First-principles data

Formula	Symmetry	System	Functional	Remark	Defect formation energy [eV]
scheelite-type YVO4	I41/a	neutral V vacancy, 24-atom cell, from the pure elements	OFR2	doubtful: it includes the strain energy of another functional's geometry	15.59
Sc2TeSe	P-6m2	neutral He interstitial, 36-atom cell, from the pure elements	MS0	doubtful: it includes the strain energy of another functional's geometry	1.48
Ag2Ti2HfS6	P-31m, No. 162	neutral S-on-Ag antisite defect (SAg), 33-atom cell, from the pure elements	GGA-PBEsol	-	1.11
CaHf4S8	R-3m, No. 166	neutral Hf monovacancy (VHf) (site 2 of 2), 26-atom cell, from the pure elements	MS-B86bl	doubtful: it includes the strain energy of another functional's geometry	5.46
Zr5Zn2Sn	Fmmm, No. 69	neutral Zr monovacancy (VZr) (11-fold site), 32-atom cell, from the pure elements	BEEF-vdW	doubtful: it includes the strain energy of another functional's geometry	1.96
BaIn4Sb2	C2/m, No. 12	neutral In monovacancy (VIn) (6-fold site), 28-atom cell, from the pure elements	PET-OMAD-S (machine-learned potential)	-	0.56
Ti3VPdSi3	Pm, No. 6	neutral vanadium-on-Pd antisite defect, 32-atom cell, from the pure elements	PET-MAD-S 1.6 (machine-learned potential)	-	0.38
ordered In0.5Ga0.5P0.375As0.625	Pm, No. 6	neutral As-on-In antisite defect (AsIn) (site 4 of 4), 32-atom cell, from the pure elements	r2SCAN+D3(BJ)-ATM+SOC	doubtful: it includes the strain energy of another functional's geometry	1.83
CuTiZrS4	Imma, No. 74	neutral Cu monovacancy (VCu), 28-atom cell, from the pure elements	MACE-MPA-0 (machine-learned potential)	-	0.13
ordered TaAs0.4P0.6	P-6m2, No. 187	neutral P monovacancy (VP) (site 2 of 2), 30-atom cell, from the pure elements	PET-MAD-S 1.6 (machine-learned potential)	-	4.60
Ta2WVS8	Imm2, No. 44	neutral S monovacancy (v_{S}) (site 2 of 4), 24-atom cell, from the pure elements	PET-MAD-S 1.6 (machine-learned potential)	doubtful: it includes the strain energy of another functional's geometry	3.47
VNiGa	I4mm, No. 107	neutral Ni-on-vanadium antisite defect (Ni_{V}), 27-atom cell, from the pure elements	PET-OMat-S (machine-learned potential)	-	0.36
Ta4FeZn	P4/mcc	neutral Fe-on-Zn antisite, 24-atom cell, from the pure elements	optPBE-vdW	doubtful: it includes the strain energy of another functional's geometry	-0.46
CsRbLi2Se2	P4mm	neutral Cs vacancy, 48-atom cell, from the pure elements	r2SCAN+SOC	doubtful: it includes the strain energy of another functional's geometry	2.82
Zr6CN2	P-31m, No. 162	neutral Zr monovacancy (VZr), 27-atom cell, from the pure elements	MACE-MPA-0 (machine-learned potential)	-	3.64
BaSrHgSn	F-43m, No. 216	neutral Hg-on-Ba antisite defect (HgBa), 32-atom cell, from the pure elements	r2SCAN+rVV10	-	1.99